Ba2MgPt2Sn3 (space group Cm)
functional: r2SCAN meta-GGA
ε″ (interband, 0.5 eV): 57
ε″ (interband, 0.75 eV): 52
ε″ (interband, 1 eV): 27
ε″ (interband, 1.25 eV): 17
ε″ (interband, 1.5 eV): 17
ε″ (interband, 2 eV): 13

lithium calcium lead chloride (Li$_2$CaPbCl$_6$) (space group R3)
functional: r2SCAN meta-GGA
splitting of the top two valence bands: 0.60 eV

Al2 Co1 Hf2 Ir2 Mn1 (space group P$\bar{4}$m2)
functional: r2SCAN meta-GGA
C$_{11}$: 300 GPa
C$_{12}$: 79.9 GPa
C$_{13}$: 148 GPa
C$_{33}$: 220 GPa
C$_{44}$: 113 GPa
C$_{66}$: 53.4 GPa

lithium silver platinum oxide (LiAg$_3$Pt$_2$O$_6$) (space group C2/m)
functional: r2SCAN meta-GGA
average electron effective mass: 0.53 m_e

copper zinc silicide (Cu$_{12}$Zn$_3$Si) (space group P4/mmm)
functional: r2SCAN meta-GGA
width of the hyperbolic region: 0.00 eV
avg. Im ε$_{inter}$ for λ from 800 to 2500 nm: 25

titanium tungsten carbide (Ti$_3$WC$_4$) (space group R$\bar{3}$m)
functional: r2SCAN meta-GGA
K$_0$: 293 GPa

Fe1 H6 N2 O4 P1 (space group Pnma)
functional: r2SCAN+U
electron effective mass m$_e$* along the b direction: 45 m_e

strontium cerium tantalum nitride (Sr$_2$CeTa$_2$N$_6$) (space group I4/mmm)
functional: r2SCAN meta-GGA
average volume of strontium atoms by Bader partitioning: 17.5 Å^3
average volume of cerium atoms by Bader partitioning: 15.5 Å^3
average volume of tantalum atoms by Bader partitioning: 11.0 Å^3
average volume of nitrogen atoms by Bader partitioning: 15.2 Å^3